Computed values

As₂BaCuMg(100) [I4̄m2] (8.4 Å thick layer) was studied in r²SCAN, where its surface energy equals 0.77 J/m2.
Within DD-PBE0, zincblende GeSi [F4̄3m] is found to have a calculated largest eigenvalue gap in the neighborhood of the Fermi level of 0.875 eV and a calculated gap between the highest occupied and lowest unoccupied levels of 0.875 eV. When Si0.5Ge0.5 (alloy, amorphous) is measured, the optical gap is 1.45 eV (film, hydrogenated a-Si,Ge:H, about 50 at.% Ge, glow discharge, Tauc plot).
A neutral vacancy on the Ti sublattice (site 3 of 3) in H₂O₁₃Ti₆ [C2/m] (42-atom supercell) was studied in optB86b-vdW, where its calculated gap between the highest occupied and lowest unoccupied levels equals 0.000 eV.
Within r²SCAN, substitutional P on the Te site (site 2 of 5) in La₄SbTe₇ [P4̄m2] (on 1 of 14 sublattice sites) is found to have a length of lattice vector a of 4.472 Å, a c-axis length of 18.90 Å, a mean dopant-site bond length (CN = 8) of 3.220 Å and a relative change in mean atomic volume of -1.995 %.